DFT results

* gaseous SnBrI⁻, doublet, anion of: bromoiodotin: ωB97X-D3(BJ) zero-point vibrational energy (ZPVE) 0.027 eV